{"compound": "H interstitial in an amorphous In-Sn mixed oxide (In:Sn = 1:1 by moles of metal)", "system": "averaged across sites", "method": "r2SCAN", "remark": "a learned potential made the glass; not checked against measurements; some of its traps are shallow in r2SCAN, and may ionise in a larger cell", "energy as a hydroxyl beside two trapped electrons less that as a hydride (charge -1) [eV]": -1.09}